Simulation summary

At the HSE06 ΔSCF level, a Si atom (bonded to 4 O at 1.53 to 1.69 Å; 1.5 Å from the defect's centre; 8.0 Å into the amorphous SiO2 from the interface) at an O dangling bond (backed by one Si) (charge -1; 7.5 Å into the amorphous SiO2 from the interface) in a stack of SiO2 on Si(001) (model 4) (remark: atoms' shifts narrowly missed their lab check; one small model of the interface; the frozen core made Si's shifts 12% too large in test molecules; includes this model's interface dipole) shows a Si 2p core-level shift relative to the mean binding energy inside defect-free Si of 0.90 eV.